AlB2-type niobium diboride, aluminum atom occupying a boron lattice site, 6.25% Al doping / r2SCAN+SOC / DOS near E_F (about ±0.4 eV): 0.314 states/eV per atom